Calculated properties

formula  space group  system  functional  remark  result
CrNb4S8  P63/mmc, no. 194  dilute Ca solute  r2SCAN  it replaces Cr; with a chemical potential of -2.48 eV for the replaced atom  solution energy relative to the elemental solute -3.59 eV
AuCaIn2  Cmcm, no. 63  dilute Cu solute  r2SCAN  it replaces Au; with a chemical potential of -0.77 eV for the replaced atom  solution energy relative to the elemental solute 0.20 eV
N6Nb5  P63/mcm, no. 193  dilute Al solute  r2SCAN  it replaces Nb; with a chemical potential of -1.92 eV for the replaced atom  solution energy relative to the elemental solute -2.26 eV
Co3Ru  P-6m2, no. 187  dilute Sr solute  r2SCAN  it replaces Co; with a chemical potential of 0.0 eV for the replaced atom  solution energy relative to the elemental solute 3.65 eV
NiPt3  P4/mmm, no. 123  dilute Zn solute  r2SCAN  it replaces Ni; with a chemical potential of -0.31 eV for the replaced atom  solution energy relative to the elemental solute -1.13 eV
platinum  -  dilute Co solute  r2SCAN  it replaces Pt  solution energy relative to the elemental solute -0.64 eV; enthalpy of solution at saturation 0.06 eV; volume change -2.6 Å³ per solute atom; impurity moment μ_imp 2.4 Bohr magnetons
nickel digermanide  Cmce, no. 64  dilute Ru solute  r2SCAN  it replaces Ni; with a chemical potential of -0.53 eV for the replaced atom  solution energy relative to the elemental solute -0.87 eV
BaAg2Sn2  I4/mmm  dilute As solute  r2SCAN  it replaces Sn; with a chemical potential of -0.35 eV for the replaced atom  solution energy relative to the elemental solute -0.77 eV
tetragonal molybdenum disilicide  -  dilute Ta solute  r2SCAN  it replaces Mo; with a chemical potential of -1.41 eV for the replaced atom  solution energy relative to the elemental solute -0.96 eV
LaRhSn2  Cmcm, no. 63  dilute Al solute  r2SCAN  it replaces Sn; with a chemical potential of -0.56 eV for the replaced atom  solution energy relative to the elemental solute -0.66 eV
ω-zirconium  -  dilute Si solute  r2SCAN  it replaces Zr  solution energy relative to the elemental solute -0.70 eV; enthalpy of solution at saturation 1.78 eV; volume change -9.7 Å³ per solute atom
B1 hafnium mononitride  -  dilute Fe solute  r2SCAN  it replaces Hf; with a chemical potential of -1.16 eV for the replaced atom  solution energy relative to the elemental solute 1.72 eV
In2PdSr  Cmcm, no. 63  dilute Si solute  r2SCAN  it replaces In; with a chemical potential of -0.63 eV for the replaced atom  solution energy relative to the elemental solute -0.03 eV
TiP-type zirconium monophosphide  -  dilute Al solute  r2SCAN  it replaces Zr; with a chemical potential of -2.98 eV for the replaced atom  solution energy relative to the elemental solute 0.08 eV
hexagonal Mn3Sn  P63/mmc  dilute Ag solute  r2SCAN  it replaces Mn; with a chemical potential of 0.0 eV for the replaced atom  solution energy relative to the elemental solute 0.23 eV
Sn3Y5  P63/mcm, no. 193  dilute Ta solute  r2SCAN  it replaces Y; with a chemical potential of -0.72 eV for the replaced atom  solution energy relative to the elemental solute 1.56 eV
metallic rhodium  -  dilute Ti solute  r2SCAN  it replaces Rh  solution energy relative to the elemental solute -2.62 eV; enthalpy of solution at saturation 0.21 eV; volume change 1.0 Å³ per solute atom; strongest solute–vacancy binding energy among neighboring sites -0.15 eV
Cu2GeTe4Zn  I-42m, no. 121  dilute Mn solute  r²SCAN+rVV10  it replaces Zn; with a chemical potential of -1.07 eV for the replaced atom  solution energy relative to the elemental solute -1.02 eV
GeTi3  I-4, no. 82  dilute As solute  r2SCAN  it replaces Ge; with a chemical potential of -2.01 eV for the replaced atom  solution energy relative to the elemental solute -3.05 eV
La2Ni2In  Pbam  dilute Hf solute  r2SCAN  it replaces La; with a chemical potential of -0.37 eV for the replaced atom  solution energy relative to the elemental solute -0.04 eV
Mg7RuY3  P63/mmc, no. 194  dilute Al solute  r2SCAN  it replaces Mg; with a chemical potential of -0.08 eV for the replaced atom  solution energy relative to the elemental solute -0.37 eV
kagome iron monostannide  P6/mmm, no. 191  dilute Al solute  r2SCAN  it replaces Sn; with a chemical potential of 0.0 eV for the replaced atom  solution energy relative to the elemental solute -0.49 eV
hcp hafnium  -  dilute Bi solute  r2SCAN  it replaces Hf  solution energy relative to the elemental solute -0.06 eV; enthalpy of solution at saturation 0.58 eV; volume change 1.2 Å³ per solute atom
NbP  I41md  dilute Sb solute  r2SCAN  it replaces P; with a chemical potential of -1.6 eV for the replaced atom  solution energy relative to the elemental solute 1.03 eV